First-principles data

crystal & space group & case & method & remark & result \\
\hline
ZnCu$_{3}$ & P6$_{3}$/mmc, #194 & Au on the Zn site (AuZn), on 1 of 6 sublattice sites & DFT-r2SCAN & - & energy of substitution 0.25 eV \\
L10 VIr & P4/mmm & (101) surface, 13.1 Å film & DFT-r2SCAN & - & density of states N(E) averaged over approximately E$_{F}$ ± 0.2 eV 0.796 states/eV per atom \\
HfRh6Al5 & C2/m & neutral Hf-on-Al antisite (site 2 of 3), 36-atom cell & DFT-PBEsol & - & density of states N(E) averaged over approximately E$_{F}$ ± 0.4 eV 0.415 states/eV per atom \\
K$_{2}$H$_{2}$MnOF$_{5}$ & P2$_{1}$/m, #11 & - & DFT-PBEsol & not the ground state & largest on-site spin moment 3.323 μ_B \\
(001)-oriented theta-Al$_{2}$O$_{3}$ surface & - & 10.9 Å thick & revTPSS & - & ionization potential 6.56 eV \\
Zn$_{2}$Pt$_{3}$V & P4/mmm, #123 & - & r²SCAN+SOC & - & formation enthalpy -0.59 eV/atom \\
(10$\bar{1}$1)-oriented Mo$_{3}$N$_{2}$ surface & R$\bar{3}$m, #166 & 4.9 Å thick & mBEEF & - & calculated band gap 0.00 eV \\
Cd5ZnS6 & P31m & N substituting for S (site 1 of 3), 1 in 18 & SevenNet-0 (machine-learned potential) & - & energy of substitution 3.13 eV \\
(110)-oriented Pt$_{8}$Ru surface & I4/mmm, #139 & 5.9 Å thick & vdW-DF-cx & - & workfunction 5.61 eV \\
Al$_{3}$Ir$_{4}$Fe & P4/mmm, #123 & neutral Fe vacancy (VFe), calculated in a cell of 32 atoms & rVV10 & - & density of states N(E) averaged over approximately E$_{F}$ ± 0.4 eV 0.325 states/eV per atom; electron spin polarization in an energy window around E$_{F}$ -16.10 %; M$_{tot}$ per cell 12.53 μ_B; largest on-site spin moment 3.177 μ_B \\
CuAgIn$_2$Te$_4$ & Pm, no. 6 & - & BEEF-vdW & - & calculated band gap 0.00 eV \\
Ti$_{3}$ScAsP & Amm2, #38 & - & MS-PBEl & - & density of states N(E) averaged over approximately E$_{F}$ ± 0.4 eV 0.766 states/eV per atom \\
LaAu & Pnma & - & r²SCAN+D3(BJ)-ATM & doubtful: it includes the strain energy of another functional's geometry & formation enthalpy -0.89 eV/atom \\
(100)-oriented PdLa$_{3}$ surface & Pnma, #62 & 7.2 Å thick & DFT-PBEsol & - & workfunction 2.98 eV \\
W$_{2}$VCN$_{2}$ & P$\bar{6}$m2, #187 & - & optB88-vdW & - & density of states N(E) averaged over approximately E$_{F}$ ± 0.2 eV 0.339 states/eV per atom \\
ZnLiCl$_{3}$ & Cmc2$_{1}$, #36 & two-dimensional structure, 1L & rVV10 & - & cleavage energy 0.24 J m⁻² \\
Fe8Au & C2/m & - & DFT-HSE06 & - & magnetic moment per atom 2.58 Bohr magnetons per atom \\
ReMoS$_{3}$Se & P2/m, #10 & - & r²SCAN+D3(BJ) & - & formation enthalpy -0.69 eV/atom \\
Ir3Ni & P4/mmm & (110) surface, 7.6 Å film & DFT-HSE06 & doubtful: it includes the strain energy of another functional's geometry & surface energy per unit area 3.35 J m⁻² \\
Zn$_{2}$HgS$_{2}$Se & P3m1, #156 & - & Stillinger-Weber (force field) & - & lowest Γ-point phonon frequency excluding acoustic modes (imaginary reported as negative) 60.07 cm-1 \\
RuAl$_{2}$ & I4/mmm, no. 139 & Bi replacing Al, on 1 of 18 sublattice sites & DFT-r2SCAN & - & lattice parameter a 3.178 angstrom; c 8.436 angstrom; average nearest-neighbor distance at the 14-coordinate dopant site 2.896 angstrom; change in average atomic volume 3.645 % \\
Fe4Ir3Ni & C2/m & Ru substituting for Ir (next to 8 Fe and 4 Ni), 1 in 12 & DFT-PBEsol & not the ground state & density of states N(E) averaged over approximately E$_{F}$ ± 0.4 eV 1.269 states/eV per atom; electron spin polarization in an energy window around E$_{F}$ 11.69 %; M$_{tot}$ per cell 34.82 μ_B; largest on-site spin moment 2.138 μ_B \\
CsMnVCl6 & P312 & (11-20) surface, 12.6 Å film & WC & - & workfunction 5.29 eV \\
Ge$_{2}$Sb$_{4}$SeTe$_{7}$ & Pm, #6 & Hg on the Sb site (HgSb) (site 3 of 4), on 1 of 8 sublattice sites & r²SCAN+rVV10 & - & lattice parameter a 7.276 angstrom; b 4.197 angstrom; c 14.08 angstrom; average nearest-neighbor distance at the 6-coordinate dopant site 3.225 angstrom; change in average atomic volume -1.031 % \\
HfTi3Cu2 & P4mm & neutral Ti vacancy (12-fold site), 24-atom cell, from the pure elements & DFT-HSE06 & doubtful: it includes the strain energy of another functional's geometry & energy of formation 3.30 eV \\
InScSe$_{2}$ & R3m, #160 & - & DFT (LDA) & doubtful: it includes the strain energy of another functional's geometry & formation enthalpy -1.15 eV/atom \\
(100)-oriented MoNbO$_{4}$ surface & I$\bar{4}$m2, #119 & 7.9 Å thick & rev-vdW-DF2 & - & density of states N(E) averaged over approximately E$_{F}$ ± 0.2 eV 0.241 states/eV per atom \\
Zr2VCo3 & P63/mmc & (10-10) surface, 13.0 Å film & DFT-PBEsol & - & surface energy per unit area 2.52 J m⁻² \\
(100)-oriented Sn$_{2}$AuPtSr surface & P4/nmm, #129 & 7.0 Å thick & DFT-PBEsol & doubtful: the cell's symmetry or starting geometry may have kept it from a lower structure & workfunction 3.93 eV \\
Ru$_{4}$SrBa$_{3}$O$_{12}$ & Pm, #6 & - & DFT-HSE06 & - & largest on-site spin moment 1.399 μ_B \\
ReNa$_{2}$I$_{6}$ & P$\bar{3}$1m, #162 & - & BEEF-vdW & not the ground state; doubtful & hole effective mass (harmonic mean over directions) 1.385 m₀ \\
Al$_{4}$Ni$_{2}$PtRu & P4mm, #99 & neutral Pt vacancy (VPt), calculated in a cell of 32 atoms & optB88-vdW & - & density of states N(E) averaged over approximately E$_{F}$ ± 0.4 eV 0.405 states/eV per atom \\